DFT results

HfZrMo2N4 (Pmm2, #25), (001) plane strained biaxially by -1% by SevenNet-0 (machine-learned potential) → atomic volume 11 A^3/atom
ZrTa (P4/mmm) by TPSS → atomic volume 20 A^3/atom